Q: What does HISS give for a complex of one oxygen vacancy and 2 fluorine atoms near the interface of Al$_2$O$_3$ on Si(001) (0.2 Å into the amorphous Al$_2$O$_3$ from interface 1, the upper (001) face of silicon against Al$_2$O$_3$) (remark: one site in one model; not checked against measurements)?
A: The E$_{bind}$(2 F) referenced to free atoms, positive for binding, q = 0 for both initial and final states is 9.69 eV, the energy to remove 2 F atoms to the free-atom limit, Fermi level at the top of the Si valence band is 9.69 eV, the E$_{bind}$ (positive = bound) referenced to 2 F atoms in vacuum, E$_F$ = (E$_{VBM}$ + E$_{CBM}$)/2 of Si is 9.69 eV and the binding energy vs. 2 free F atoms (bound if > 0), Fermi energy at the conduction-band minimum of Si is 9.69 eV.

Q: What does HISS give for an O vacancy with added 2 F near the interface of Al-doped HfO2/SiO2 on Si(001) (0.5 Å into the amorphous SiO2 from interface 2, the first interface of SiO2 with HfO2) (remark: one site in one model; not checked against measurements)?
A: The E$_{bind}$(2 F) referenced to free atoms, positive for binding, q = 0 for both initial and final states is 10.32 eV, the energy to remove 2 F atoms to the free-atom limit, Fermi level at the top of the Si valence band is 10.32 eV, the E$_{bind}$ (positive = bound) referenced to 2 F atoms in vacuum, E$_F$ = (E$_{VBM}$ + E$_{CBM}$)/2 of Si is 10.32 eV and the binding energy vs. 2 free F atoms (bound if > 0), Fermi energy at the conduction-band minimum of Si is 10.32 eV.

Q: What does HISS give for near-interfacial V_O defect containing 2 added F atoms, m-HfO$_2$(001) on a-SiO$_2$ (m-HfO$_2$ side of interface 2, defect-interface separation 0.8 Å) (remark: one site in one model; not checked against measurements)?
A: The E$_{bind}$(2 F) referenced to free atoms, positive for binding, q = 0 for both initial and final states is 13.13 eV and the binding energy (positive if bound) relative to 2 free F atoms (Fermi level at the CBM of monoclinic HfO2) is 12.74 eV.